Rb$_{2}$Cr$_{3}$Se$_{4}$ (Cm) was studied in r2SCAN+rVV10, where its electron DOS mass equals 1.42 mₑ, its electron effective mass in the lightest direction equals 0.67 mₑ, its largest principal value of the conduction-band effective mass tensor equals 4.68 mₑ, its energy separation to the next conduction band at the CBM equals 0.80 eV, its m*$_{DOS}$,h equals 2.70 mₑ and its effective hole mass m$_{h}$* along the direction of smallest mass equals 0.75 mₑ.
SnI2Cl4 (Pca21) was studied in r2SCAN+rVV10, where its formation enthalpy equals -0.82 eV per atom.
SrIrAs (P2$_{1}$3) was studied in phonons alone in r2SCAN, at 300 K, where its electron mean free path λ at room temperature (r2SCAN) equals 9.6 nm.
Within r2SCAN meta-GGA, Bi$_{4}$CdTe$_{7}$ (P$\bar{3}$m1) is found to have a high-frequency relative permittivity of 22.12.
Within r2SCAN meta-GGA, La$_{3}$AgGeO$_{7}$ (P6$_{3}$) is found to have a net magnetization of 0.00 Bohr magnetons per atom.
Within r2SCAN meta-GGA, Li$_{3}$Al$_{4}$ (P$\bar{4}$m2) is found to have a cell volume per atom of 17.6 Å³ per atom.
Within GW (G0W0@r2SCAN), CdZnGe$_{2}$O$_{6}$ (R$\bar{3}$) (start: r²SCAN) is found to have a computed band-gap energy of 4.29 eV.
Within r2SCAN+U, Ca$_{2}$MgMoO$_{6}$ (P2$_{1}$/c) is found to have a volumetric mass density of 4.28 g/cm3 and an E$_{compound}$ − E$_{competing}$ phases of 0 meV per atom.
Within HSE06 hybrid DFT, HfZnP$_{2}$ (P3m1) is found to have a formation enthalpy of -0.74 eV per atom.
Within PBEsol, at 300 K with vibrations, NaTlBi2 (P4/mmm) is found to have a vibrationally corrected PBEsol equilibrium volume at room temperature of 29.75 Å³ per atom.
Within LDA, of the electrons alone, at long wavelengths, RbAgTa$_{2}$O$_{6}$ (Fm$\bar{3}$m) is found to have a n of 2.490 and a birefringence δ of 0.000.
Li$_{2}$HfWO$_{6}$ (R3) was studied in r2SCAN, for one domain at 0 K, where its magnitude of d$_{33}$ along [001] equals 5.0 pC/N.